DFT results

When the (110) surface of Zr2RuZn (P4/mmm) (4.6 Å film) is calculated with r2SCAN, the work function Φ is 3.90 eV.
We ran HSE06 on the (11-20) BaPdZnAl surface (R3m, No. 160) (10.9 Å film) and found that its work function Φ is 2.74 eV.